DFT results

crystal, space group, system, theory, energy of adsorption of CO using the density functional chosen for this attempt [eV], internal bond length r of CO(ads) [Å]
Na2MgBr4, #55, (111) face, r2SCAN+rVV10, -0.453, 1.124